DFT results

ordered InTe0.125S0.125Se0.75 [R3m, #160] / PBE+D3 / theoretical smallest direct gap 0.325 eV
ordered Na0.5Li0.5BO2 [I-4, #82] / GLLB-SC / theoretical VBM–CBM gap 10.9 eV
SiGe5N8 [Pm] / PET-MAD-S 1.6 (machine-learned potential) / atomic volume 12 Å3/atom
B2 AlPd, under uniaxial strain of +1.6% in the [110] direction / revPBE / atomic volume 15 Å3/atom